Calculated properties

Compound  System  Functional  Remark  Result
amorphous Si2N2O with 1.7 NH2, 3.4 OH and 3.4 NH per nm²  etch step (*O)SiF3 + HF(g) + HF(g) → *OH + HF(g) + SiF4(g) (HF breaking the last Si-O back bond, with a second HF as the proton's relay; once the site has reacted with 2 HF; the site also has a dative bond to *NH2), at the Si that starts bonded to F at 1.64, F at 1.64, F at 1.67, N at 1.75 and O at 1.77 Å, whose 1.77 Å bond breaks, 1.18 nm² cell  transition-state theory on HSE06-D3(BJ)//r2SCAN+rVV10  r2SCAN+rVV10 missed its lab check on barriers; a higher saddle may lie on the way; a proton is already shared or passed in the adsorbed state; its edge-sharing tetrahedra may be unusually reactive; one patch of a glass that a learned potential made; one site of one small amorphous model; other bonds change too; the reference surface relaxed to a lower form; the relay never takes the proton; the surface is metastable, as it has a lower form  base-10 logarithm of the first-order rate constant in s⁻¹ for reaction of the adsorbed reactant at 25 °C -18.5; base-10 logarithm of the first-order rate constant in s⁻¹ for reaction of the adsorbed reactant at 250 °C -4.9; base-10 logarithm of the first-order rate constant in s⁻¹ for reaction of the adsorbed reactant at 600 °C 2.4
α-cristobalite SiO2(101) with 4.9 single silanols per nm²  reaction O-WCl5* + H2O → O-WCl4(OH)* + HCl (co-reactant's ligand exchange; following O-H* + WCl6 → O-WCl5* + HCl; the grafted W is bonded to one O of the surface), 1.63 nm² cell  transition-state theory on rev-vdW-DF2//r2SCAN+rVV10  r2SCAN+rVV10 missed its lab check on barriers  log10 of the first-order rate constant in s⁻¹ for barrier crossing from the adsorbed state at 300 °C 1.7; log10 of the first-order rate constant in s⁻¹ for barrier crossing from the adsorbed state at 400 °C 3.3
β-phase Si3N4(0001) at coverages of 6.0 NH2 nm⁻² and 6.0 NH nm⁻²  reaction N-Ti(NMe2)3* + N2H4 → N-Ti(NMe2)2(NHNH2)* + HNMe2 (co-reactant's ligand exchange; following N-H* + Ti(NMe2)4 → N-Ti(NMe2)3* + HNMe2; the grafted Ti is bonded to one NH of the surface), A_cell = 1.50 nm²  transition-state theory on HSE06-D3(BJ)//r2SCAN+rVV10  r2SCAN+rVV10 missed its lab check on barriers  log10 of the first-order rate constant in s⁻¹ for barrier crossing from the adsorbed state at 300 °C 5.8; log10 of the first-order rate constant in s⁻¹ for barrier crossing from the adsorbed state at 400 °C 6.9
slab of Ge(111) whose top-layer atoms are each capped with one H  etch step (*Ge)SiHCl2 → *GeH + SiCl2(g) (SiCl2 leaving), A_cell = 1.25 nm²  transition-state theory on HSE06-D3(BJ)//r2SCAN+rVV10 with a CCSD(T) cluster correction  r2SCAN+rVV10 missed its lab check on barriers  log10 of the first-order rate constant (s⁻¹) for crossing the reaction barrier at 25 °C -25.2; log10 of the first-order rate constant (s⁻¹) for crossing the reaction barrier at 250 °C -8.7; log10 of the first-order rate constant (s⁻¹) for crossing the reaction barrier at 600 °C 0.0
a-InGaZnO4 surface with an areal OH density of 6.9 × 10¹⁴ cm⁻²  reaction O-H* + InCl3 → O-InCl2* + HCl (first ligand exchange), A_cell = 1.16 nm²  transition-state theory on HSE06-D3(BJ)//r2SCAN+rVV10  r2SCAN+rVV10 missed its lab check on barriers; a lower path may exist; a more strongly bound state lies off this path; one patch of a glass that a learned potential made; the gas binds more strongly elsewhere, from where a barrier would be higher; the products lie above the transition state  log10 of the first-order rate constant in s⁻¹ for barrier crossing from the adsorbed state at 100 °C -3.7; log10 of the first-order rate constant in s⁻¹ for barrier crossing from the adsorbed state at 200 °C 0.1
diamond(111) otherwise covered with H  reaction NH2* → NH* + H* (decomposition of an adsorbed fragment; the group's H moves to a surface C atom that is two bonds from its site) at two neighbouring top atoms (C-NH2 and bare C), A_cell = 0.88 nm²  transition-state theory on rev-vdW-DF2//r2SCAN+rVV10  r2SCAN+rVV10 missed its lab check on barriers  log10 of the first-order rate constant for barrier crossing in 1/s at 700 °C 7.4; log10 of the first-order rate constant for barrier crossing in 1/s at 900 °C 8.4; log10 of the first-order rate constant for barrier crossing in 1/s at 1100 °C 9.0
wurtzite ZnO(10-10) with a hydroxylated surface: terminal OH 3.0 nm⁻², bridging OH 3.0 nm⁻², H2O 3.0 nm⁻²  reaction O-H* + SiH(NMe2)3 → O-SiH(NMe2)2* + HNMe2 (first ligand exchange), in-plane supercell area 1.34 nm²  transition-state theory on rev-vdW-DF2//r2SCAN+rVV10  r2SCAN+rVV10 missed its lab check on barriers; a higher saddle may lie on the way; a lower path may exist  log₁₀ of the first-order rate constant for reaction from the adsorbed state, in s⁻¹, at 100 °C 5.7; log₁₀ of the first-order rate constant for reaction from the adsorbed state, in s⁻¹, at 200 °C 7.2; log₁₀ of the first-order rate constant for reaction from the adsorbed state, in s⁻¹, at 300 °C 8.1; log₁₀ of the first-order rate constant for reaction from the adsorbed state, in s⁻¹, at 400 °C 8.8
clean InAs(001)-β2(2×4)  reaction Zn(C2H5)2(g) → ZnC2H5* + C2H5* (dissociative adsorption; ZnC2H5 goes to the As atom and C2H5 to the In atom) at a threefold atom at the trench's edge and the dimer atom that it bears (bare In and bare As), in-plane supercell area 2.96 nm²  transition-state theory on rev-vdW-DF2//r2SCAN+rVV10  r2SCAN+rVV10 missed its lab check on barriers  log₁₀ of the first-order rate constant for reaction from the adsorbed state, in s⁻¹, at 400 °C 8.8; log₁₀ of the first-order rate constant for reaction from the adsorbed state, in s⁻¹, at 550 °C 9.3; log₁₀ of the first-order rate constant for reaction from the adsorbed state, in s⁻¹, at 700 °C 9.8
clean Co(0001)  reaction NMe2* → MeN=CH2* + H* (ligand's decomposition on a metal; following HNMe2 → NMe2* + H), in-plane supercell area 0.84 nm²  transition-state theory on rev-vdW-DF2//r2SCAN+rVV10  -  log k (base 10, s⁻¹), 100 °C 4.8; log k (base 10, s⁻¹), 200 °C 6.6; log k (base 10, s⁻¹), 300 °C 7.7; log k (base 10, s⁻¹), 400 °C 8.5
hydroxylated hexagonal La2O3(0001) with a surface OH concentration of 10.0 × 10¹⁴ cm⁻²  reaction O-H* + Zr(NEtMe)4 → O-Zr(NEtMe)3* + HNEtMe (first ligand exchange), in-plane supercell area 1.20 nm²  transition-state theory on rev-vdW-DF2//r2SCAN+rVV10  r2SCAN+rVV10 missed its lab check on barriers; crowded by its periodic images  log₁₀ of the first-order rate constant for reaction from the adsorbed state, in s⁻¹, at 100 °C 11.4; log₁₀ of the first-order rate constant for reaction from the adsorbed state, in s⁻¹, at 200 °C 11.7; log₁₀ of the first-order rate constant for reaction from the adsorbed state, in s⁻¹, at 300 °C 11.9; log₁₀ of the first-order rate constant for reaction from the adsorbed state, in s⁻¹, at 400 °C 12.0
TiN(111) with a full monolayer of NH in the next-layer N positions  reaction N-TiCl3* + N2H4 → N-TiCl2(NHNH2)* + HCl (co-reactant's ligand exchange; following N-H* + TiCl4 → N-TiCl3* + HCl; the grafted Ti is bonded to one N and two NH of the surface), in-plane supercell area 0.93 nm²  transition-state theory on RPBE//r2SCAN+rVV10  r2SCAN+rVV10 missed its lab check on barriers  log₁₀ of the first-order rate constant for reaction from the adsorbed state, in s⁻¹, at 400 °C 3.5
clean W(110)  reaction NH2* → NH* + H* (ligand's decomposition on a metal; following NH3 → NH2* + H), in-plane supercell area 1.13 nm²  transition-state theory on rev-vdW-DF2//r2SCAN+rVV10  not checked against measurements  log k (base 10, s⁻¹), 100 °C 7.6; log k (base 10, s⁻¹), 200 °C 8.8; log k (base 10, s⁻¹), 300 °C 9.6; log k (base 10, s⁻¹), 400 °C 10.1